Simulation summary

With GW (G0W0 from PBEsol), we obtain for InP ((001)-plane biaxial strain: -2%) a calculated direct band gap of 1.215 eV. Experiment gives unstrained InP (F-43m) a band gap of 1.3 eV (300 K).

With PET-OMat-S (machine-learned potential), we obtain for Ga3AlN4 (P3m1) (+1% uniaxial strain along [0001]) a volume per atom of 11.5 Å³ per atom.

With rev-vdW-DF2, we obtain for Cd$_{2}$ClP (P4mm) a mass density of 4.995 g/cc, a mean nearest-neighbour distance of 2.644 Å, a unit cell dimension a of 4.635 Å, a lattice parameter c of 4.508 Å and a mean distance d$_{avg}$ of the 4 nearest atoms from the Cd site of 2.722 Å.

With GGA-PBEsol, we obtain for 2H-CuScO2 (P63/mmc) a lowest ω$_{opt}$(Γ) (< 0 if imaginary) of 48.11 1/cm.

Calculations on Nb with GGA-PBE yield a mass density of 8.515 g/cc, a mean nearest-neighbour distance of 2.866 Å, a unit cell dimension a of 3.309 Å and a mean distance d$_{avg}$ of the 8 nearest atoms from the Nb site of 2.866 Å. In experiments on it, the density is 8.57 g/cm³ (cubic, 298 K) and a = 3.301 Å (cubic).

With LDA, we obtain for a 2D sheet of Ga$_{2}$Ge$_{2}$S$_{5}$ (lattice fixed to that of Sc$_{2}$Ge$_{2}$S$_{5}$) an E$_{vac}$ − E$_{F}$ of 5.79 eV.

Calculations on CuS$_{2}$Sb (R3m) with rVV10 yield a N(E) within ~0.2 eV of E$_{F}$ of 0.562 states/eV per atom and an average band velocity magnitude at E$_{F}$ of 4.553 10⁵ m/s.

With GGA-PBE, we obtain for CoCuLi$_{4}$O$_{4}$ (P2/m) ((001)-plane biaxial strain: +1%) a magnetic moment per atom of 0.20 μ_B/atom.